{"formula": "palladium monotelluride (PdTe)", "sg": "P42/mmc", "xc": "DFT (r2SCAN)", "bulk modulus B0 [GPa]": 72}
{"formula": "Sr2MnGeO6", "sg": "Fm-3m", "xc": "DFT (r2SCAN)", "theoretical energy band gap [eV]": 0.67}
{"formula": "Au2 Ru1 Se3", "sg": "Pm", "xc": "r2SCAN+rVV10", "theoretical density [g/cc]": 10.15, "formation energy ΔEcp relative to the most competing phases [meV/atom]": 82, "cohesive energy of the solid [eV per atom]": 3.96, "DOS at EF [per eV per atom]": 0.16}
{"formula": "TiFeBe4", "sg": "F-43m", "xc": "DFT (r2SCAN)", "bulk modulus B0 [GPa]": 138}
{"formula": "In2 Mg1 N4 Si1", "sg": "I-4", "xc": "DFT (r2SCAN)", "mean atomic volume [Å^3/atom]": 12.8}
{"formula": "Co1 Nb8 Si2 Te8", "sg": "Pccm", "xc": "r2SCAN+rVV10", "maximum magnetic moment on an individual atom [Bohr magnetons]": 1.81, "magnetization [T]": 0.00, "unsigned degree of spin polarisation at EF [%]": 0.00, "magnetic energy difference ΔE = E_other − EFM (lowest-energy other order) [meV per magnetic atom]": -15}
{"formula": "Ga1 O4 V2", "sg": "I-4m2", "xc": "hybrid DFT (HSE06)", "theoretical energy band gap [eV]": 0.78}
{"formula": "O5 Si2 Sn1", "sg": "P4/mnc", "xc": "r2SCAN+rVV10", "mean atomic volume [Å^3/atom]": 18.7}